Simulation summary

hexagonal GaN, Vac_{Ga}–F_{N}, charge 0, spin 1/2, about C1 symmetry, nucleus: Ga with 4 N at 1.93 to 1.95 Å, 1.93 Å from the atom with the most spin / HSE06 (remark: the isotropic part lacks core polarization) / gallium-69 contact hyperfine constant -97.8 MHz / dipolar hyperfine coupling T(⁶⁹Ga) (A∥ = A_iso + 2T) 3.74 MHz